Calculated properties

Formula & Space group & System & Method & Remark & Result \\
\hline
Au2PdCr & #123 & neutral vacancy on the Pd sublattice, 32-atom supercell, elemental reference states & SevenNet-0 (machine-learned potential) & - & defect formation enthalpy ΔHf 0.76 eV \\
molybdenum mononitride & #156 & Cd-for-Mo substitution, 1 of 18 replaced & GAM & - & density of electronic states g(E) within roughly 0.4 eV on either side of the Fermi level 0.544 states/eV per atom \\
Cr3TiC2Si2 & #156 & - & PBEsol+DMFT & - & maximum PM-phase persistent d-shell moment 0.604 μB; largest instantaneous d-shell magnetic moment 1.991 μB \\
MnGe2Cl6 & C2/m & - & rev-vdW-DF2 & - & a-axis length 13.55 Å; b lattice parameter 3.794 Å; lattice constant c 8.182 Å \\
Ir2In3 & P-3m1 & (0001) surface, 16.5 Å film & PBEsol & - & density of electronic states g(E) within roughly 0.2 eV on either side of the Fermi level 0.536 states/eV per atom \\
K3H2F(100) surface & #71 & d_slab = 9.7 Å & SCAN+rVV10 & - & calculated VBM–CBM gap 3.20 eV \\
RbNiInCl6 & P312 & (11-20) surface, 12.7 Å film & SOGGA & doubtful: it includes the strain energy of another functional's geometry & E_surf 0.21 J/m² \\
PdWNb6(100) surface & #139 & d_slab = 9.2 Å & HSE06 & - & vacuum work function 4.33 eV \\